Computed values

According to rev-vdW-DF2, HCN adsorbed on Al/Co-terminated CoAl(110) has a zero-point energy change on adsorption of 0.07 eV, a net Bader charge on the adsorbate of -1.38 e, a work function change on adsorption (one adsorbate per 0.91 nm²) of -0.26 eV and a highest harmonic wavenumber of the adsorbate of 2980 cm-1.

At the rev-vdW-DF2 level, cyclo[CH₂CH₂CH₂CHCH]* on Mo(110) shows a zero-point energy change on adsorption of -0.06 eV, a net Bader charge on the adsorbate of -0.79 e, a work function change on adsorption (one adsorbate per 1.12 nm²) of -0.63 eV and a highest harmonic wavenumber of the adsorbate of 2998 cm-1.

At the rev-vdW-DF2 level, the CF₂O/Rh(111) adsorption system shows a zero-point energy change on adsorption of -0.01 eV, a net Bader charge on the adsorbate of -0.64 e, a work function change on adsorption (one adsorbate per 1.01 nm²) of 0.43 eV and a highest harmonic wavenumber of the adsorbate of 1018 cm-1.

At the rev-vdW-DF2 level, Al(CH3CH(CH2)CH3)2I adsorbed on Al/Sc-terminated Al3Sc(111) (remark: an adsorbate has partly split; some starts fell apart, so it may be short-lived) shows a zero-point energy change on adsorption of -0.02 eV, a net Bader charge on the adsorbate of -0.72 e, a work function change on adsorption (one adsorbate per 2.03 nm²) of -0.21 eV and a highest harmonic wavenumber of the adsorbate of 3007 cm-1.

According to rev-vdW-DF2, Ru(EtCp)2 adsorbed on Al-terminated RuAl(100) has a zero-point energy change on adsorption of 0 eV, a net Bader charge on the adsorbate of -0.13 e, a work function change on adsorption (one adsorbate per 1.61 nm²) of -0.36 eV and a highest harmonic wavenumber of the adsorbate of 3148 cm-1.

According to rev-vdW-DF2, SiF3I adsorbed on Si/Ti-terminated C54-TiSi2(131) (axes a < b < c) has a zero-point energy change on adsorption of 0 eV, a net Bader charge on the adsorbate of -0.12 e, a work function change on adsorption (one adsorbate per 1.11 nm²) of -0.31 eV and a highest harmonic wavenumber of the adsorbate of 952 cm-1.

At the rev-vdW-DF2 level, the CH₂CO/Cu(111) adsorption system shows a zero-point energy change on adsorption of 0.04 eV, a net Bader charge on the adsorbate of 0.09 e, a work function change on adsorption (one adsorbate per 0.9 nm²) of -0.72 eV and a highest harmonic wavenumber of the adsorbate of 3083 cm-1.

At the rev-vdW-DF2 level, HCl on the mixed cobalt/silicon-terminated CoSi (100) surface shows a zero-point energy change on adsorption of 0.04 eV, a net Bader charge on the adsorbate of 0.03 e, a work function change on adsorption (one adsorbate per 1.17 nm²) of -0.36 eV and a highest harmonic wavenumber of the adsorbate of 2687 cm-1.